Crystal & Case & Method & Remark & Result \\
\hline
gas-phase dissociation MnCpF → MnF + Cp & - & B2GP-PLYP-D3(BJ)//ωB97X-D3(BJ) & not checked against measurements & bond dissociation energy at 0 K 3.30 eV \\
Cu/Ag(2 ML)/W(110) (single adatom, pseudomorphic film) & - & transition-state theory on r²SCAN+rVV10 & not checked against measurements; a lower site may have been missed; a lower route may have been missed; the added element's arrangement is assumed; the prefactor is assumed, and may be tenfold off & site-exchange rate per path with a top-layer atom, 25 °C 0.21 s⁻¹; site-exchange rate per path with a top-layer atom, 100 °C 92 s⁻¹; site-exchange rate per path with a top-layer atom, 250 °C 94000 s⁻¹; site-exchange rate per path with a top-layer atom, 400 °C 4.4e+06 s⁻¹ \\
pristine α-Al2O3(0001) & reaction H2 → H* + H* (dissociative adsorption), periodic surface cell, 1.37 nm² & HSE06-D3(BJ)//r²SCAN+rVV10 & not checked against measurements & reactant adsorption energy (negative if bound) -0.25 eV; reaction energy from separated reactants to product -0.57 eV \\
SiO2(101) (α-cristobalite) with 4.9 F nm⁻² & ligand transfer F* + AlCl(CH3)2 → Cl* + AlF(CH3)2, which hands Cl to a top Si atom (originally bonded to 3 O and 1 F), 1.63 nm^2 surface supercell & ωB97M-V//r²SCAN+rVV10 & not checked against measurements & reactant adsorption energy before reaction (negative means binding) -0.60 eV; net reaction energy including product desorption, relative to the separated reactants 0.29 eV \\
amorphous In-Zn oxide (In:Zn = 1:3) & O atom (bonded to 1 In and 3 Zn; 3.36 Å from the defect) at an O vacancy holding two H (charge +2; as one H on metal and a hydroxyl; the missing O was bonded to 1 In and 3 Zn; nearest metals Zn at 1.9 Å, Zn at 1.9 Å, In at 2.4 Å, Zn at 2.5 Å and Zn at 3.0 Å) & LAK on r²SCAN geometries & such values missed their lab check; a learned potential made the glass & ¹⁷O QCC (C_Q) -1.28 MHz \\
aqueous cleavage of the Si-O bond of Si(SiH3)3-OH (a cluster model of silicon) by F⁻ & with 3 extra explicit water molecules and 1 M etchant, via an associative route & ωB97M-V/SMD//B3LYP-D4 & this method missed its lab check & in vacuo electronic energy contribution to the free energy of activation at 25 °C -58.5 kJ mol⁻¹; solvation contribution to the Gibbs free energy of activation (implicit solvent, 25 °C) 78.2 kJ mol⁻¹; ZPE contribution to ΔG‡ at 25 °C 0.1 kJ mol⁻¹; finite-temperature enthalpy correction to the Gibbs free energy barrier (without ZPVE) at 25 °C -4.2 kJ mol⁻¹; entropic contribution (−TΔS‡) to the Gibbs free energy of activation at 25 °C 64.0 kJ mol⁻¹ \\
acid hydrolysis of the Si–N bond in the silicon nitride cluster model SiF3-NHSiH3 by H3O⁺ in aqueous solution & with 3 extra explicit water molecules and 1 M etchant, via an associative route & ωB97M-V/C-PCM//B3LYP-D4 & this method missed its lab check; the change with temperature is unreliable; probably too high, as the hydronium must stay beside the bond; ωB97M-V's Si-N barriers are far below those from measured etch rates & log10 of the Eyring rate constant per bond (s⁻¹) at 80 °C and 1 M etchant 0.5; log10 of the Eyring rate constant per bond (s⁻¹) at 160 °C and 1 M etchant 0.9 \\
pristine Rh(111) surface & reaction AlCl3 → AlCl2* + Cl* (dissociative adsorption), periodic surface cell, 0.99 nm² & RPBE//r²SCAN+rVV10 & not checked against measurements; its electronic state is in doubt; r2SCAN+rVV10's magnetism here may be an artefact & reactant adsorption energy (negative if bound) -0.89 eV; reaction energy from separated reactants to product -0.85 eV; best-site reaction energy, separated reactants to product (best of the sites found) -0.99 eV \\